First-principles data

DFT-PBEsol run on monoclinic Pt-Ni-Ag compound Pt8NiAg [#10] finished: energy of mixing from Pt4Ni and Pt4Ag in the R-3m structure = 27.21 meV/atom, Poisson's ratio (Hill average) = 0.370, longitudinal speed of sound in a polycrystal = 4.289 km/s, transverse speed of sound in a polycrystal = 1.946 km/s, elastic Debye temperature = 266.2 K